Simulation summary

Formula & Space group & Functional & Theoretical E$_{gap}$ [eV] \\
\hline
Y6Bi3TeSe2 & C2/m & HSE06 & 0.0 \\